Simulation summary

AgCuTl2S4 (I-42m) | HSE06 | calculated band gap 0.2 eV
YZnSn2 (#129) | PBEsol+U+SOC | density of states within about 0.2 eV of the Fermi level 0.402 states/eV per atom
Si3C2Ge (I-4m2), +3% biaxial strain in the (100) plane | PET-MAD-S 1.6 (machine-learned potential) | energy relative to the unstrained cell 22.57 meV/atom | mean in-plane stress, positive in tension 8.901 GPa
HgPb3S3Se (#160) | r2SCAN | volume 26 Å³/atom
In2BiSbTe4 (P2/m) | LDA | formation energy -0.2 eV/atom
hafnium(IV) telluride (#186) | rev-vdW-DF2 | density of states within about 0.2 eV of the Fermi level 0.305 states/eV per atom
Sb4O2S2TeSe (#8) | optB86b-vdW | calculated band gap 0.7 eV
3C-carborundum (#216) | r²SCAN+D4 | calculated smallest direct gap 5.056 eV [expt.: smallest direct gap = 6.0 eV (3C, 298 K)]